DFT results

## Si3N4 on the polar faces of Al0.25Ga0.75N, Ga atom (bonded to 3 N at 1.95 to 1.97 Å; 1.7 Å from the defect's centre; 0.6 Å into the Al0.25Ga0.75N from the interface at the metal face (0001) of Al0.25Ga0.75N) at an N vacancy (charge +1; 1.2 Å into the amorphous Si3N4 from the interface at the metal face (0001) of Al0.25Ga0.75N) in a stack
DFT-HSE06 results
remark: one small model of the interface
intrinsic-atomic-orbital (IAO) charge of Ga (ground state): 0.58 e

## a-Al$_{2}$O$_{3}$/β-Ga$_{2}$O$_{3}$($\bar{2}$01), Ga atom (bonded to 1 H at 1.57 Å and 3 O at 1.88 to 1.93 Å; bonded to the added H; 0.2 Å into the β-Ga2O3 from the interface) at interstitial H (charge -1; 1.1 Å into the amorphous Al2O3 from the interface) in a stack
DFT-HSE06 results
remark: one small model of the interface; the glass has partly ordered
intrinsic-atomic-orbital (IAO) charge of Ga (ground state): 0.95 e

## fully strained Al$_{0.25}$Ga$_{0.75}$N epilayer on GaN(0001), Ga atom (bonded to 3 N at 1.88 Å; 2.0 Å from the defect's centre; 6.0 Å into the GaN from the interface at the N face (000-1) of GaN) at interstitial H (charge +1; 5.0 Å into the GaN from the interface at the Ga face (0001) of GaN) in a stack
DFT-HSE06 results
remark: one small model of the interface; the alloy is an ordered stand-in
intrinsic-atomic-orbital (IAO) charge of Ga (ground state): 0.86 e